DFT results

According to GGA-PBE, trigonal ordered ZnS0.5Se0.5 [P3m1] (+2% isotropic strain within the (0001) plane) has an a of 4.024 angstrom, a cell length c of 19.16 angstrom, a crystallographic density Dx of 4.483 g/cm³, an average nearest-neighbour interatomic distance of 2.408 angstrom, a minimum distance from Zn to its nearest neighbors of 2.356 angstrom and a maximum distance from Zn to its first-shell neighbors of 2.486 angstrom.
According to PET-OMAD-S (machine-learned potential), cubic ordered In0.25Ga0.75Sb [P-43m] has a volume per atom of 30.0 Å^3/atom.